AlB2-type ZrB2 in P6/mmm was studied in r2SCAN+D3(BJ)-ATM, where its theoretical VBM–CBM gap equals 0.00 eV. triclinic ordered Si0.5Ge0.5Se2O6 in P-1 was studied in DSH, where its theoretical VBM–CBM gap equals 7.93 eV. orthorhombic Ba2CdO3 in Immm was studied in PBEsol+U, where its theoretical VBM–CBM gap equals 0.73 eV. WRu2Ir in P4/mmm was studied in HSE06 hybrid DFT, where its theoretical VBM–CBM gap equals 0.00 eV. Within DD-r2SCANH, AlAsO4 in I-4 is found to have a theoretical VBM–CBM gap of 9.39 eV. hexagonal ordered GaTe0.5S0.5 in P63mc (under biaxial strain of +1.6% in the (0001) plane) was studied in rVV10, where its theoretical VBM–CBM gap equals 0.50 eV. Within HSE06 hybrid DFT, rhombohedral TaW4 in R-3m is found to have a theoretical VBM–CBM gap of 0.00 eV. LaScCN2O2 in P3m1 was studied in HSE06 hybrid DFT, where its theoretical VBM–CBM gap equals 4.79 eV. Within HSE06 hybrid DFT, cubic Zr3SiC in Pm-3m is found to have a theoretical VBM–CBM gap of 0.00 eV. Within optB88-vdW, MgSc2In3 in P2/m is found to have a theoretical VBM–CBM gap of 0.00 eV. Within MS0, trigonal Ru3As2 in P-3m1 (same cell size and shape as Ru3P2) is found to have a theoretical VBM–CBM gap of 0.00 eV. When Na3Sb (P63/mmc) is measured, the band gap is 1.1 eV (hexagonal, Na3As type, n-type). Na3As-type Na3Sb was studied in GW (G0W0@PBE), where its theoretical VBM–CBM gap equals 1.05 eV. BaAuIn3 in I4mm was studied in optPBE-vdW, where its theoretical VBM–CBM gap equals 0.00 eV. Ir3Ga in P4/mmm was studied in HSE06 hybrid DFT, where its theoretical VBM–CBM gap equals 0.00 eV. Within HSE06+D3(BJ), 1T-SiTe2 in P-3m1 (+2% uniaxial strain along [11-20]) is found to have a theoretical VBM–CBM gap of 0.00 eV. Within evGW0@PBEsol, monoclinic Al4BAs3Sb2 in Cm is found to have a theoretical VBM–CBM gap of 1.31 eV. Within HSE06 hybrid DFT, tetragonal Ir3Ge in I4/mcm is found to have a theoretical VBM–CBM gap of 0.00 eV. trigonal ordered Na0.5Li0.5TaS2 in P-3m1 was studied in DD-RSH-CAM, where its theoretical VBM–CBM gap equals 1.11 eV. MgAlInS4 in P222 was studied in DD-RSH-CAM+SOC, where its theoretical VBM–CBM gap equals 3.74 eV. Within DD-RSH-CAM, tetragonal Na2MgSnSe4 in I-4 is found to have a theoretical VBM–CBM gap of 3.46 eV. Se2Br in C2/m was studied in HSE06+D3(BJ), where its theoretical VBM–CBM gap equals 1.25 eV. tetragonal ordered Ta0.5Nb0.5Pd in P4mm (same cell size and shape as TaVPd2) was studied in DFT-LDA, where its theoretical VBM–CBM gap equals 0.00 eV. Within HSE12s, Zr2SnS5Se in P3m1 (at 2 GPa) is found to have a theoretical VBM–CBM gap of 1.10 eV. orthorhombic ScHfZr2 in Cmmm was studied in HSE06 hybrid DFT, where its theoretical VBM–CBM gap equals 0.00 eV.